First-principles data

crystal; symmetry; system; method; remark; result; experiment
ScInGaN3; P3m1; neutral vacant nitrogen site (next to 3 In and 3 Sc), 24-atom cell; HSEsol; -; "computed largest gap near EF 1.610 eV; computed energy gap between occupied and unoccupied states 0.000 eV; total spin magnetic moment of the cell 0.997 Bohr magnetons; largest atomic spin magnetic moment 0.094 Bohr magnetons"; -
B1 TiC; -; substitutional tungsten on the titanium site, 1 in 16; PET-OMat-S (machine-learned potential); -; substitutional energy 0.77 eV; -
ordered Cd0.75Zn0.25Se0.5Te0.5; Cm; (010) face, 4.4 Å film; GGA-PBE; -; "average nearest-neighbour interatomic distance 2.570 Å; slab thickness d between the centres of the outermost atoms 3.412 Å; shortest interatomic distance d_min 2.398 Å"; -
Cu2Se; Cmcm; -; GGA-PBE; -; density of states N(E) averaged over approximately EF ± 0.4 eV 0.078 states/eV per atom; -
LaZnSbO; P4/nmm; (100) surface, 4.2 Å film; GGA-PBE; -; "average nearest-neighbour interatomic distance 2.436 Å; slab thickness d between the centres of the outermost atoms 3.301 Å; shortest interatomic distance d_min 2.239 Å"; -
MgZnO2; P3m1; neutral O vacancy (next to 1 Mg and 3 Zn), 32-atom cell; GGA-PBE; -; "average outward displacement of the defect's nearest neighbors -0.090 Å; maximum displacement of a host atom from its unrelaxed position 0.147 Å"; -
ScGa2AlO6; R3; Cd substituting for Ga (site 2 of 2), 1 in 8; GGA-PBEsol; doubtful; total spin magnetic moment of the cell 0.999 Bohr magnetons; -
BaSrTiSnO6; Pmm2; -; RPBE; doubtful; electron effective mass 2.98 m_e; -
Li7Sn2; Cmmm; neutral vacant lithium site (site 1 of 6), 36-atom cell; GGA-PBEsol; -; density of states N(E) averaged over approximately EF ± 0.4 eV 0.184 states/eV per atom; -
Ag8OF3; P-3m1; -; SevenNet-l3i5 (machine-learned potential); -; cell volume per atom 15.5 Å³/atom; -
ordered W0.5Mo0.5Te2; Pmn21; -; LDA; -; density of states N(E) averaged over approximately EF ± 0.4 eV 0.340 states/eV per atom; -
Sb4SSeTe4; P1; neutral Cu interstitial, 30-atom cell, from the pure elements; PBE+D3(BJ); -; ΔEf 0.89 eV; -
ordered Sc0.5In0.5N; R-3m; -; PET-OMat-S (machine-learned potential); -; cell volume per atom 12.3 Å³/atom; -
ZrAgZnC2; I-4m2; -; GGA-PBE; -; cell volume per atom 19.1 Å³/atom; -
CoPt2Ni; Pmmm; (110) face, 4.4 Å film; r²SCAN; -; magnetization M 1.03 μ_B/atom; -
ordered SnS0.5Te0.5; Cm; (010) face, 4.3 Å film; GGA-PBE; -; E_vac − E_CBM 3.61 eV; -
ordered W0.5Mo0.5S0.75Se1.25; P3m1; substitutional bismuth on the tungsten site (next to 6 Se), 1 in 6; r2SCAN+rVV10; doubtful: it includes the strain energy of another functional's geometry; substitutional energy 5.42 eV; -
Hf2ZrSi3N8; P1; neutral vacant nitrogen site (site 8 of 8), 28-atom cell; GGA-PBEsol; -; "total spin magnetic moment of the cell 0.999 Bohr magnetons; largest atomic spin magnetic moment 0.090 Bohr magnetons"; -
ordered Sn0.75Si0.25C; P-43m; neutral vacant silicon site, 32-atom cell, from the pure elements; r2SCAN+D3(BJ); doubtful: it includes the strain energy of another functional's geometry; ΔEf 7.93 eV; -
B2 CoFe; -; neutral cobalt on the iron site, 32-atom cell; GGA-PBEsol; -; "average outward displacement of the defect's nearest neighbors 0.019 Å; maximum displacement of a host atom from its unrelaxed position 0.029 Å"; -
α-MnS; Fm-3m; -; GGA-PBE; not the ground state; "lattice constant a 5.107 Å; crystal density 4.337 g/cm^3; average nearest-neighbour interatomic distance 2.554 Å; shortest interatomic distance d_min 2.554 Å"; a = 5.224 Å (face-centred cubic), density 3.99 g/cm³ (α, pycnometry)
ordered W0.5Mo0.5; Cmmm; (100) face, 7.9 Å film; GGA-PBE; -; specific surface energy 3.66 J m⁻²; -
cubic TiP2O7; Pa-3; -; MACE-MPA-0 (machine-learned potential); -; formation enthalpy -2.65 eV per atom; -
hcp Mn; -; (0001) face, 4.0 Å film; PET-OMAD-S (machine-learned potential); -; specific surface energy 3.04 J m⁻²; -
CrPAs; C2/m; (100) face, 3.6 Å film; r²SCAN; doubtful; density of states N(E) averaged over approximately EF ± 0.2 eV 0.762 states/eV per atom; -
fcc Sn; -; neutral hydrogen interstitial defect, 27-atom cell, from the pure elements; r²SCAN; doubtful; ΔEf 0.76 eV; -
Sn2Pb3Si3; Pm; -; SevenNet-l3i5 (machine-learned potential); -; cell volume per atom 33.0 Å³/atom; -
GaAlP2; P-4m2; neutral P-on-Al antisite, 32-atom cell; AM05; -; computed energy gap between occupied and unoccupied states 0.093 eV; -
YCI; C2/m; sheet, 2 layers; LDA; -; WF 4.68 eV; -
Ge2SiC; P-4m2; Sb substituting for Si, 1 in 8; GGA-PBEsol; -; substitutional energy 1.12 eV; -
ordered Ge0.25Si0.75O2; P2/m; substitutional nitrogen on the oxygen site (site 4 of 4), 12.5% N; PBE+D2; -; "total spin magnetic moment of the cell 1 Bohr magnetons; largest atomic spin magnetic moment 0.576 Bohr magnetons"; -
AgCu2Sn; Pmn21; (100) surface, 6.7 Å film; GGA-PBEsol; -; WF 4.63 eV; -